Calculations on a Cr atom occupying a Ti lattice site (15-fold site) in hexagonal Ti₅Si₃ (1/20 substitution) with DFT (r2SCAN) (remark: doubtful) yield a cell spin magnetic moment of 2.814 μB.